Calculated properties

Q: What does ωB97M-V//ωB97X-D3(BJ) give for gaseous GaMe(hfac) (name: (hexafluoroacetylacetonato)(methyl)gallium) (remark: not checked against measurements)?
A: The ionisation energy (vertical) is 7.13 eV, the adiabatic IP is 6.68 eV and the VEA is 0.72 eV.